With scalar-relativistic r2SCAN, we obtain for a free pair of neutral phosphorus and iron atoms (lowest electronic state found, the interaction energy over the bare nuclei's repulsion) (remark: not checked against measurements) a screening function χ at an internuclear separation of 0.5 Å of 0.0697, a screening function χ at an internuclear separation of 0.6 Å of 0.0485, a screening function χ at an internuclear separation of 0.7 Å of 0.0338, a screening function χ at an internuclear separation of 0.8 Å of 0.0224, a screening function χ at an internuclear separation of 0.9 Å of 0.0147 and a screening function χ at an internuclear separation of 1 Å of 0.00983.
With HSE06 on r2SCAN geometries, we obtain for an O atom (bonded to 2 In and 1 Ga; 2.86 Å from the defect) at interstitial H (charge +1; as a hydroxyl; nearest metals Ga at 2.4 Å, In at 2.7 Å, Ga at 2.8 Å, In at 2.8 Å and In at 2.8 Å) in amorphous indium gallium zinc oxide with an atomic ratio of In:Ga:Zn = 4:2:3 (remark: such values missed their lab check; a learned potential made the glass) a C_Q (e²qQ/h) of ¹⁷O of 5.01 MHz.
Calculations on an ordered monolayer of the carboxylic acid C7H6O2 (R-COOH → RCOO* + ½ H2, R = phenyl) on adsorbate-free Ru(0001) surface with optB88-vdW on rev-vdW-DF2 geometries (remark: not checked against measurements; a small difference, which magnifies errors) yield an energy change per molecule added on taking the packing density from 3.17 to 3.97 per nm² (negative if energy is released) of -2.6 eV and an energy change per molecule added on taking the packing density from 3.97 to 4.54 per nm² (negative if energy is released) of -1.7 eV.
With r2SCAN meta-GGA, we obtain for Ag on Ti's site in Ti5Si3 [P63/mcm] (the lowest of the inequivalent sites) (remark: not checked against measurements) a dissolution energy of Ag with elemental bulk Ag and Ti as reference states of 2.04 eV.
With RPBE + defect scattering theory, we obtain for P on the Al site (P_Al) in cubic ruthenium monoaluminide [#221] (remark: not checked against measurements) a dρ_0/dc (c → 0) of 1.75 μΩ cm per at.%.
Calculations on a Zn atom (bonded to 4 O; 3.97 Å from the defect) at interstitial H (charge -1; as a hydroxyl; nearest metals Zn at 2.2 Å, In at 2.5 Å, In at 2.7 Å, Ga at 3.3 Å and Ga at 3.3 Å) in amorphous indium gallium zinc oxide with an atomic ratio of In:Ga:Zn = 3:1:2 with r2SCAN meta-GGA (remark: not checked against measurements; a learned potential made the glass; the structure isn't a minimum in HSE06; it may ionize in a larger cell; metals trap two of the electrons, and in HSE06 such forms are almost never as stable as charge +1; includes a lasting rearrangement of the glass; without the cell's charged background, about 0.2 eV higher per unit of positive charge; with the core hole its sign may differ) yield a Zn 1s binding energy shift in the initial-state approximation, relative to the Zn mean in the pristine film of -0.15 eV and an initial-state Zn 1s core-level binding energy shift relative to the same atom in the defect-free structure of -0.38 eV.
Calculations on a Ga atom (neighbours O at 1.83, 1.93, 2.03 and 2.11 Å; H at 1.62 Å; nearest metal In at 3.10 Å; 1.62 Å from the defect) at an O vacancy holding two H (charge 0; as two H on metals; the missing O was bonded to 3 In and 1 Ga; nearest metals Ga at 1.9 Å, In at 2.2 Å, In at 2.3 Å, In at 2.5 Å and In at 3.4 Å) in amorphous In-Ga oxide (In:Ga = 2:1) with LAK ΔSCF on r2SCAN geometries (remark: not checked against measurements; a learned potential made the glass) yield a Ga 2p core-level binding energy shift relative to the Ga average in the defect-free film of -0.17 eV.
Calculations on the reaction B(PH₃)(g) → B(g) + PH₃(g) with B2GP-PLYP-D3(BJ)//ωB97X-D3(BJ) (remark: not checked against measurements; a ground state's spin is unsure) yield a bond strength (BDE, 0 K) of 0.40 eV.
Calculations on H on the As site (H_As) in gallium monoarsenide (charge +2, H relaxed off the site) with HSE06 hybrid DFT (remark: rough, as an atom is too loosely held to be harmonic) yield a H–Ga stretching force constant for the nearest Ga among the neighbors of H and of its initial site of 9.5 eV/Å² and a stretching constant k(H–Ga) for the 2nd–4th nearest Ga among atoms neighboring H or its starting site of -0.4 eV/Å².
Calculations on a N–vacancy defect pair (N_O–V_Al) in θ-aluminium oxide (charge +3, at a 3-fold site of O, Cs symmetry, local vibrational mode: the highest of 2) with r2SCAN meta-GGA (remark: its lab check passed, but had no case like this) yield an ω_harm of 1136 1/cm and a harmonic vibrational frequency with the defect's ¹⁴N replaced by ¹⁵N of 1109 1/cm.
Calculations on the reaction [C4H9S]* + HfCl4 → Cl* + [C4H9S]HfCl3 at a full inhibitor layer of butanethiol (bound by BuSH + OH* → C4H9S* + H2O; 4.1 per nm²) on amorphous MoO3 with 4.1 OH per nm² (a model of molybdenum's native oxide) (1.46 nm² cell) with r2SCAN+rVV10 (remark: not checked against measurements; from a constrained structure, not a true saddle; one patch of a glass that a learned potential made; the products lie above the transition state) yield an energy of the transition state with respect to the separated reactants of 0.62 eV.
Calculations on a free pair of neutral silicon and yttrium atoms (lowest electronic state found, spin-unrestricted) with scalar-relativistic r2SCAN yield a S² expectation value at an internuclear distance of 1.8 Å of 0.76, a S² expectation value at an internuclear distance of 2 Å of 0.77 and a S² expectation value at an internuclear distance of 2.2 Å of 0.78.
Calculations on the reaction CH3C(O)CC(CH3)O* → CH3C(C)O* + CH3CO* on Ru/Si-terminated CsCl-type RuSi(110) with RPBE//rev-vdW-DF2 yield a forward activation barrier from the adsorbed reactant of 1.55 eV.
With harmonic transition-state theory on optB88-vdW//rev-vdW-DF2, we obtain for CH₃NH* → CH₂NH* + H* on Mo(110) (remark: the same calculation in rev-vdW-DF2 missed its lab check on barriers) a log10 of the forward rate coefficient in s⁻¹ at 200 °C of 6.3, a log10 of the forward rate coefficient in s⁻¹ at 300 °C of 7.5, a log10 of the forward rate coefficient in s⁻¹ at 400 °C of 8.3 and a log10 of the backward rate constant in site⁻¹ s⁻¹ at 300 °C and unit coverages of 2.4.
With CCSD(T)//ωB97X-D3(BJ), we obtain for the gas-phase dissociative ionization e⁻ + BH2(tBu) → BH2 + tBu⁺ + 2 e⁻ (remark: not checked against measurements) a thermodynamic energy threshold E_thr at 0 K of 10.90 eV.
With r2SCAN+rVV10//rev-vdW-DF2, we obtain for dissociation of adsorbed C₂H₂ into 2 adsorbed CH on the Al/Sc-terminated Al₃Sc(111) surface (remark: the same calculation in rev-vdW-DF2 missed its lab check) a forward activation barrier from the adsorbed reactant of 1.05 eV and an E_TS − E(gas-phase reactant) of -1.47 eV.
Calculations on cyclo[CH₂CH₂CH₂CHCH₂CH₂CHCH]* → cod* + H* on Ir(211) (cod: 1,5-cyclooctadiene) with r2SCAN+rVV10//rev-vdW-DF2 (remark: the same calculation in rev-vdW-DF2 missed its lab check) yield a forward activation barrier from the adsorbed reactant of 0.18 eV.
Calculations on oxygen vacancy in amorphous In–Ga–Zn–O (In:Ga:Zn = 4:1:1) (174-atom sample no. 3, Fermi level at the conduction band minimum, against ½O2) with HSE06 hybrid DFT (remark: a learned potential made the glass; not checked against measurements) yield an E_f + E_m (lowest formation energy, long-range migration barrier), q = +2 of 2.99 eV.
Calculations on (cyclopentadienyl)tris(dimethylamido)hafnium adsorbed on a full inhibitor layer of benzenethiol (bound by PhSH + OH* → C6H5S* + H2O; 4.2 per nm²) on a-HfO₂ (6.7 OH/nm²) (1.19 nm² cell) with rev-vdW-DF2//r2SCAN+rVV10 (remark: not checked against measurements; one patch of a glass that a learned potential made) yield a molecular adsorption energy, E(surface + molecule) − E(surface) − E(molecule) of -0.74 eV.
Calculations on the reaction SiH2Br2* → SiHBr2* + H* on Si-terminated C54-TiSi2(111) with RPBE//rev-vdW-DF2 (remark: no saddle, as the path falls straight to the products; the top lies below the separated reactants or products) yield a barrier along the proposed path, relative to the gas-phase reactant of 0.19 eV.
Calculations on the reaction [C2H5O]* + Hf(OtBu)4 → OtBu* + [C2H5O]Hf(OtBu)3 (Hf(OtBu)4 = tetrakis(tert-butoxo)hafnium) at a full inhibitor layer of ethanol (bound by EtOH → C2H5O* + ½ H2; 6.7 per nm²), less one molecule per cell, on W(110) (clean surface) (1.48 nm² cell) with rev-vdW-DF2//r2SCAN+rVV10 (remark: not checked against measurements; from a constrained structure, not a true saddle; the reference layer relaxed to a lower form) yield an energy of the transition state with respect to the separated reactants of 4.40 eV and a surface reaction barrier starting from the adsorbed state of 5.19 eV.
Calculations on bis(ethylcyclopentadienyl)ruthenium adsorbed on a full inhibitor layer of trimethoxy(phenyl)silane (bound by SiPh(OMe)3 + H* → SiC8H11O2* + CH4O; 2.1 per nm²), less one molecule per cell, on a-SiO₂ (4.1 OH/nm²) (1.45 nm² cell) with transition-state theory on r2SCAN+rVV10 (remark: not checked against measurements; one patch of a glass that a learned potential made; the reference layer relaxed to a lower form; the slab has a lower form; with estimated vibrations) yield an activation energy for molecular desorption from the Arrhenius equation at 250 °C of 0.84 eV, a lg(A/s⁻¹) for desorption of the undissociated molecule, T = 250 °C of 18.2, a log10(k_des/s⁻¹) for molecular desorption at 150 °C of 8.2, a log10(k_des/s⁻¹) for molecular desorption at 250 °C of 10.2 and a log10(k_des/s⁻¹) for molecular desorption at 350 °C of 11.4.
With LC-ωPBE-D3(BJ)/SMD//B3LYP-D4 with no outer waters, we obtain for complex formation in water (C₄H₂O₄²⁻ + [In(H₂O)₆]³⁺ ⇌ [In(C₄H₃O₄)(OH)(H₂O)₄]⁺ + H₂O) (ligand, in any protonation state: maleate) (remark: the same calculation in ωB97M-V/SMD missed its lab check; the method's mean absolute error on like measurements is 8.8 log units) a log10 K_assoc at T = 25 °C of 16.0.
Calculations on a substitutional Y impurity (Y_C) in cubic diamond (carbon) with HSE06 hybrid DFT (remark: not converged with the cell's size; the host's gap may be too narrow; not checked against measurements) yield a trap level E_t − E_v (0/+1) of 1.01 eV, a donor ionization energy (0/+1) of 4.29 eV, an acceptor ionization energy (-1/0) of 2.36 eV and a trap depth E_c − E_t (-1/0) of 2.94 eV.